{"formula": "NaInB2C2", "sg": "P-3m1", "case": "at 6 GPa", "xc": "LAK", "density of states within about 0.2 eV of the Fermi energy [states/eV per atom]": 0.168}
{"formula": "Ir-Pt compound Ir₇Pt", "sg": "Cmmm", "case": "+2.4% (010) biaxial strain, out-of-plane dimension fixed", "xc": "vdW-DF-C09", "density of states within about 0.2 eV of the Fermi energy [states/eV per atom]": 1.105, "strain energy [meV per atom]": 40.00, "mean biaxial stress (tension positive) [GPa]": 17.00}
{"formula": "titanium molybdenum nitride (Ti₂MoN₃)", "sg": "P-3m1", "case": "under an applied pressure of 20 GPa", "xc": "SCAN", "density of states within about 0.2 eV of the Fermi energy [states/eV per atom]": 0.461}
{"formula": "YCd3", "sg": "Fm-3m", "case": "at 1 GPa", "xc": "DFT (LDA)", "density of states within about 0.2 eV of the Fermi energy [states/eV per atom]": 0.305, "average electron speed at the Fermi level [10⁵ m/s]": 8.593}
{"formula": "vanadium tantalum oxide (VTaO₄)", "sg": "Cmmm", "case": "ε_biax = -0.5% in the (100) plane", "xc": "DFT-PBE", "density of states within about 0.2 eV of the Fermi energy [states/eV per atom]": 0.504, "spin polarization around the Fermi energy [%]": 92.74, "highest spin magnetic moment among all atomic sites [Bohr magnetons]": 1.739, "strain energy [meV per atom]": 0.914, "mean biaxial stress (tension positive) [GPa]": -2.415}
{"formula": "AgVTe2", "sg": "R-3m", "case": "on the lattice of AgSbTe2", "xc": "LDA (VWN)", "density of states within about 0.2 eV of the Fermi energy [states/eV per atom]": 1.177, "average electron speed at the Fermi level [10⁵ m/s]": 1.464, "spin polarization around the Fermi energy [%]": 86.68, "highest spin magnetic moment among all atomic sites [Bohr magnetons]": 2.176}
{"formula": "Sb", "sg": "Pm-3m", "xc": "DFT (LDA)", "density of states within about 0.2 eV of the Fermi energy [states/eV per atom]": 0.470, "average electron speed at the Fermi level [10⁵ m/s]": 16.09}
{"formula": "perovskite SrVO₃", "xc": "DFT-PBE", "density of states within about 0.2 eV of the Fermi energy [states/eV per atom]": 0.310, "highest spin magnetic moment among all atomic sites [Bohr magnetons]": 0.000}
{"formula": "TiRu3Al6", "sg": "Amm2", "case": "at 10 GPa", "xc": "DFT-PBEsol", "density of states within about 0.2 eV of the Fermi energy [states/eV per atom]": 0.401}
{"formula": "TiCo2Ag", "sg": "P4/mmm", "xc": "DFT-PBE", "density of states within about 0.2 eV of the Fermi energy [states/eV per atom]": 0.619, "average electron speed at the Fermi level [10⁵ m/s]": 2.376, "spin polarization around the Fermi energy [%]": -83.39, "highest spin magnetic moment among all atomic sites [Bohr magnetons]": 0.641}
{"formula": "Pb₅C₃Ge₂", "sg": "P3m1", "xc": "optB86b-vdW", "density of states within about 0.2 eV of the Fermi energy [states/eV per atom]": 0.211}
{"formula": "SnHgSeTe", "sg": "R3m", "xc": "PW91", "density of states within about 0.2 eV of the Fermi energy [states/eV per atom]": 0.431, "average electron speed at the Fermi level [10⁵ m/s]": 6.800}
{"formula": "Ag-Cd compound Ag₃Cd", "sg": "P6₃/mmc", "case": "under uniaxial strain of -0.75% in the [0001] direction", "xc": "DFT-PBE", "density of states within about 0.2 eV of the Fermi energy [states/eV per atom]": 0.222, "strain energy [meV per atom]": 0.565, "uniaxial normal stress (compression negative) [GPa]": -1.094}
{"formula": "nickel aluminum arsenide (Ni₂AlAs)", "sg": "Pmn2₁", "case": "ε_biax = +0.8% in the (001) plane", "xc": "DFT-PBE", "density of states within about 0.2 eV of the Fermi energy [states/eV per atom]": 0.315, "strain energy [meV per atom]": 1.015, "mean biaxial stress (tension positive) [GPa]": 1.540}
{"formula": "Ag-In-Bi compound AgInBi₂", "sg": "P-6m2", "case": "in the unit cell of AgInSn₂", "xc": "DFT-r2SCAN", "remark": "doubtful", "density of states within about 0.2 eV of the Fermi energy [states/eV per atom]": 0.489}
{"formula": "silver mercury germanide (Ag₂HgGe)", "sg": "F-43m", "xc": "revTPSS", "density of states within about 0.2 eV of the Fermi energy [states/eV per atom]": 0.425, "average electron speed at the Fermi level [10⁵ m/s]": 8.339}